{"formula": "threefold-coordinated C atom (Si_3≡C•) near the interface of SiO2 on polar 4H-SiC faces", "case": "0.8 Å into the 4H-SiC from interface 2, the C face, (000-1), of 4H-SiC against SiO2, total charge +1, reaction: C-H → bare C + H on a nearby anion", "xc": "DFT-r2SCAN", "remark": "one path at one site in one model; the products have a lower arrangement; only H's modes are counted; the same calculation in HSE06 missed its lab check", "zero-point correction to the forward barrier (with hydrogen) [eV]": -0.140, "zero-point correction to the forward barrier (with deuterium) [eV]": -0.099, "zero-point correction to the reverse barrier (with hydrogen) [eV]": -0.146, "zero-point correction to the reverse barrier (with deuterium) [eV]": -0.104, "zero-point correction to the reaction energy (with hydrogen) [eV]": 0.007, "zero-point correction to the reaction energy (with deuterium) [eV]": 0.005}
{"formula": "ordered Sc0.125Al0.875N", "sg": "No. 8", "case": "silver interstitial (Ag_{i}), ordered alloy", "xc": "DFT-HSE06", "remark": "a lower state may be missing; this method missed its lab check", "lowest stable charge [e]": -1}
{"formula": "bixbyite indium oxide", "case": "vacancy–titanium defect pair (V_{In}–Ti_{In}), In sites with 6 O ligands, mean bond length 2.18 Å, and 6 O ligands, mean bond length 2.19 Å, net spin moment 1 μB when the charge is +1 and 0 μB when it is 0", "xc": "HISS", "remark": "one charge is never the lowest (negative U); such values missed their lab check", "vertical photoionization energy (electron release from charge 0) [eV]": 2.80}
{"formula": "aqueous reaction Si(NH2)2(OH)-NH2 + H3PO4 + H3O⁺ (Si–N cleavage, silicon nitride cluster model)", "case": "with 3 extra water molecules treated explicitly, 1 mol L⁻¹ preassembled etchant, via an associative pathway", "xc": "r2SCAN-D4/SMD//B3LYP-D4", "remark": "this method missed its lab check", "Gibbs energy of the reactant complex relative to the separated reactants (25 °C) [kJ/mol]": -45.8, "Gibbs energy of the first intermediate relative to the separated reactants (adduct, 25 °C) [kJ/mol]": -110.4, "Gibbs energy of the second transition state relative to the separated reactants (H transfer, 25 °C) [kJ/mol]": -102.5, "Gibbs energy of the second intermediate relative to the separated reactants (adduct, 25 °C) [kJ/mol]": -110.2, "Gibbs energy of the third transition state relative to the separated reactants (Si-O forms, 25 °C) [kJ/mol]": -75.6, "Gibbs energy of the third intermediate relative to the separated reactants (adduct, 25 °C) [kJ/mol]": -127.0}